Computed values

transition-state theory on r2SCAN+rVV10 predicts that the reaction O-[C3H9Si]* + HfCl4 → O-HfCl3* + [C3H9Si]Cl at a full inhibitor layer of (dimethylamino)trimethylsilane (bound by SiMe3(NMe2) + H* → SiC3H9* + C2H7N; 3.4 per nm²) on a-InGaZnO4 (6.9 OH/nm²) (A = 1.16 nm², P = 10 Pa) (remark: not checked against measurements; one patch of a glass that a learned potential made; the slab has a lower form; with estimated vibrations) has a log10 of the prefactor of the reaction from the adsorbed state in s⁻¹ (250 °C) of 10.6 and a log10 of the rate constant of the reaction from the adsorbed state in s⁻¹ (250 °C) of -6.8.